Simulation summary

r2SCAN+rVV10 gives Cs2NaGaP2 (space group Ibam) a field gradient Vzz (P) of -5.14 ×10²¹ V/m² and a field gradient's asymmetry (P) of 0.38.

r2SCAN+rVV10 predicts that RbCaBiI6 (space group P312) has a hole mass (in the ab plane) of 9.6 m_e and a hole mass (along c) of 4.6 m_e.